Calculated properties

compound & space group & system & functional & remark & result \\
\hline
diamond cubic Si & Fd3̄m & oxygen interstitial defect paired with a substitutional platinum atom, total spin moment of 1 μB in the +1 charge state and 0 μB in the 0 charge state & HSE06 + one-dimensional multiphonon theory & such values missed their lab check badly, and real capture can be far faster & hole trapping cross-section at 300 K, direct multiphonon mechanism, trap charge 0 before capture 3.4e-14 cm²; hole trapping cross-section at 150 K, direct multiphonon mechanism, trap charge 0 before capture 6.1e-14 cm²; hole trapping cross-section at 450 K, direct multiphonon mechanism, trap charge 0 before capture 2.3e-14 cm²; hole trapping coefficient at 300 K via direct multiphonon emission, trap charge state 0 prior to capture 5.2e-07 cm³/s; Ea(σp) near 300 K, q = 0 before capture -0.02 eV \\
monoclinic indium gallium zinc oxide InGaZnO₄ & P2/m & tin atom occupying an indium lattice site paired with a nitrogen atom occupying an oxygen lattice site, ordered cation sublattice, In site [6 O, avg. 2.19 Å] and O site [1 Ga + 3 In, avg. 2.15 Å], net moment 1 μB (charge +1) and 0 μB (charge 0) & HISS + one-dimensional multiphonon theory with HSE06 coupling & the pair isn't bound at some charges; such values missed their lab check badly, and real capture can be far faster & hole trapping cross-section at 300 K, direct multiphonon mechanism, trap charge 0 before capture 2.4e-15 cm² \\
hafnon (HfSiO₄) & - & copper atom occupying a hafnium lattice site, total spin moment of 3 μB in the 0 charge state and 2 μB in the -1 charge state & HISS + one-dimensional multiphonon theory with HSE06 coupling & the same atoms are lower as another defect; the spin is unsure; a lower electronic state was found; the carrier moves to other atoms on the way, and a lower barrier may exist; near or past the s-wave limit, so it only shows fast capture; such values missed their lab check badly, and real capture can be far faster & hole trapping cross-section at 300 K, direct multiphonon mechanism, trap charge -1 before capture 6.2e-14 cm² \\
bixbyite In₂O₃ & Ia3̄ & indium monovacancy paired with a molybdenum atom occupying an indium lattice site, first In site 6-coordinate by O, mean 2.19 Å, second In site 6-coordinate by O, mean 2.19 Å, spin-only moments 0 μB (charge +2) and 1 μB (charge +1), charge +1 in a higher-lying local minimum & DD-r2SCAN + one-dimensional multiphonon theory with HSE06 coupling & one charge is never the lowest (negative U); other routes probably dominate; such values missed their lab check badly, and real capture can be far faster & direct multiphonon-emission cross section for conduction-band electron capture at 300 K, q = +2 9.4e-17 cm² \\
wurtzite GaN & - & native nitrogen interstitial paired with a germanium atom occupying a gallium lattice site, total spin moment of 1 μB in the +1 charge state and 0 μB in the 0 charge state & HISS + one-dimensional multiphonon theory with HSE06 coupling & from an extrapolated curve; such values missed their lab check badly, and real capture can be far faster & hole trapping cross-section at 300 K, direct multiphonon mechanism, trap charge 0 before capture 1.8e-20 cm² \\
zincblende GaAs & F4̄3m & carbon interstitial defect, total spin moment of 2 μB in the 0 charge state and 1 μB in the -1 charge state & DD-r2SCAN + one-dimensional multiphonon theory with HSE06 coupling & the spin is unsure; one vibration describes it poorly; such values missed their lab check badly, and real capture can be far faster & direct multiphonon-emission cross section for conduction-band electron capture at 300 K, q = 0 7.8e-17 cm² \\
A-La₂O₃ & - & carbon atom occupying an oxygen lattice site, total spin moment of 2 μB in the +2 charge state and 1 μB in the +1 charge state & r2SCAN + one-dimensional multiphonon theory with HSE06 coupling & one charge is never the lowest (negative U); from an extrapolated curve; other routes probably dominate; such values missed their lab check badly, and real capture can be far faster & direct multiphonon-emission cross section for conduction-band electron capture at 300 K, q = +2 9.2e-17 cm² \\
monoclinic ZrO2 & P21/c & Ti on Zr's site, net spin 0 μB at charge 0 and 1 μB at charge -1 & r2SCAN + one-dimensional multiphonon theory with HSE06 coupling & from an extrapolated curve; near or past the s-wave limit, so it only shows fast capture; depends on where the coupling is taken; such values missed their lab check badly, and real capture can be far faster & direct multiphonon-emission cross section for conduction-band electron capture at 300 K, q = 0 5.4e-14 cm² \\
4H-SiC & P6₃mc & fluorine interstitial defect paired with a magnesium atom occupying a silicon lattice site, Si_h site, net magnetic moment 1 μB when the charge is -2 and 0 μB when it is -3 & HISS + one-dimensional multiphonon theory with HSE06 coupling & one charge is never the lowest (negative U); the pair isn't bound at some charges; from an extrapolated curve; other routes probably dominate; such values missed their lab check badly, and real capture can be far faster & hole trapping cross-section at 300 K, direct multiphonon mechanism, trap charge -3 before capture 4.9e-21 cm² \\
zinc-blende InP & F-43m & Ta on In's site, net spin 1 μB at charge +1 and 2 μB at charge 0 & HSE06 + one-dimensional multiphonon theory & other routes probably dominate; depends on where the coupling is taken; such values missed their lab check badly, and real capture can be far faster & direct multiphonon-emission cross section for conduction-band electron capture at 300 K, q = +1 2.4e-20 cm²; direct multiphonon-emission cross section for conduction-band electron capture at 150 K, q = +1 7e-21 cm²; direct multiphonon-emission cross section for conduction-band electron capture at 450 K, q = +1 5.6e-20 cm²; nonradiative electron capture coefficient at 300 K, direct multiphonon emission, for a center initially in charge state +1 1e-12 cm³/s; activation energy of the electron capture cross-section near 300 K, charge state +1 0.05 eV \\
alpha-Al₂O₃ & - & nitrogen atom occupying an oxygen lattice site, total spin moment of 1 μB in the 0 charge state and 0 μB in the -1 charge state & HISS + one-dimensional multiphonon theory with HSE06 coupling & other routes probably dominate; such values missed their lab check badly, and real capture can be far faster & hole trapping cross-section at 300 K, direct multiphonon mechanism, trap charge -1 before capture 5.7e-20 cm² \\
zincblende SiGe & F4̄3m & copper atom occupying a silicon lattice site, ordered alloy, total magnetic moment 1 μB for q = 0 and 0 μB for q = -1 & HSE06 + one-dimensional multiphonon theory & the spin is unsure; a lower electronic state was found; the carrier changes its orbital on the way; from an extrapolated curve; other routes probably dominate; such values missed their lab check badly, and real capture can be far faster & hole trapping cross-section at 300 K, direct multiphonon mechanism, trap charge -1 before capture 1.9e-15 cm²; hole trapping cross-section at 150 K, direct multiphonon mechanism, trap charge -1 before capture 1.2e-16 cm²; hole trapping cross-section at 450 K, direct multiphonon mechanism, trap charge -1 before capture 6.2e-15 cm²; hole trapping coefficient at 300 K via direct multiphonon emission, trap charge state -1 prior to capture 3.2e-08 cm³/s; Ea(σp) near 300 K, q = -1 before capture 0.09 eV \\